DFT results

r2SCAN meta-GGA predicts that TiVCu in P4/nmm has an imaginary dielectric function ε_2 (interband only) at 3 eV of 20 and an imaginary dielectric function ε_2 (interband only) at 5 eV of 8.5.